[B2GP-PLYP-D3(BJ)//ωB97X-D3(BJ)] gas-phase ion-pair formation e⁻ + IrMeF2 → IrF2⁻ + CH3⁺ + e⁻ (remark: not checked against measurements): thermochemical onset at 0 K = 9.58 eV
[B2GP-PLYP-D3(BJ)//ωB97X-D3(BJ)] the gas-phase dissociative ionization e⁻ + SeOF → SeF⁺ + O + 2 e⁻ (remark: not checked against measurements): thermochemical onset at 0 K = 14.04 eV